Computed values

According to r2SCAN, a Zn atom (bonded to 4 O; 2.93 Å from the defect) at an O vacancy (charge +2; the missing O was bonded to 2 In and 2 Zn; nearest metals Zn at 2.3 Å, Zn at 2.4 Å, In at 2.5 Å, In at 2.6 Å and Zn at 2.9 Å) in amorphous In-Zn oxide (In:Zn = 1:3) (remark: not checked against measurements; a learned potential made the glass; without the cell's charged background, about 0.2 eV higher per unit of positive charge; with the core hole its sign may differ) has an initial-state Zn 1s binding-energy shift (relative to its element's mean in the defect-free film) of 0.10 eV and an initial-state Zn 1s binding-energy shift (relative to the same atom without the defect) of -0.04 eV.
According to r2SCAN, a Zn atom (bonded to 5 O; to 4 O without the defect; 2.55 Å from the defect) at interstitial H (charge -1; as a hydroxyl; nearest metals Zn at 2.3 Å, Zn at 2.5 Å, Zn at 2.5 Å, Zn at 2.6 Å and Zn at 2.9 Å) in a-InGaZnO (In:Ga:Zn = 1:1:4) (remark: not checked against measurements; a learned potential made the glass; metals trap two of the electrons, and in HSE06 such forms are almost never as stable as charge +1; includes a lasting rearrangement of the glass; without the cell's charged background, about 0.2 eV higher per unit of positive charge; with the core hole its sign may differ) has an initial-state Zn 1s binding-energy shift (relative to its element's mean in the defect-free film) of 0.07 eV and an initial-state Zn 1s binding-energy shift (relative to the same atom without the defect) of -0.16 eV.
At the r2SCAN level, a Zn atom (bonded to 4 O; 2.88 Å from the defect) at interstitial H (charge +1; as a hydroxyl; nearest metals Zn at 2.5 Å, In at 2.6 Å, In at 2.7 Å, Zn at 2.9 Å and In at 3.1 Å) in a-InGaZnO (In:Ga:Zn = 2:1:2) (remark: not checked against measurements; a learned potential made the glass; without the cell's charged background, about 0.2 eV higher per unit of positive charge; with the core hole its sign may differ) shows an initial-state Zn 1s binding-energy shift (relative to its element's mean in the defect-free film) of -0.15 eV and an initial-state Zn 1s binding-energy shift (relative to the same atom without the defect) of -0.11 eV.
According to r2SCAN, a Zn atom (bonded to 5 O; 2.88 Å from the defect) at two interstitial H from a split H2 (charge 0; as one H on metal and a hydroxyl; the metals nearest to either H are Zn at 1.6 Å, Ga at 2.4 Å, Zn at 2.5 Å, Ga at 2.6 Å and Zn at 2.7 Å) in amorphous InGaZnO4 of low density (5.53 g/cm³) (remark: not checked against measurements; a learned potential made the glass; with the core hole its sign may differ) has an initial-state Zn 1s binding-energy shift (relative to its element's mean in the defect-free film) of -0.70 eV and an initial-state Zn 1s binding-energy shift (relative to the same atom without the defect) of -0.16 eV.